{"compound": "Cl-doped Σ5 (001) twist grain boundary of fcc Ir", "system": "1.35 solute atoms per nm²", "method": "r²SCAN", "remark": "this method missed its lab check", "segregation energy at the most stable site, relative to the most stable site in bulk Ir (negative = bound) [eV]": -2.05}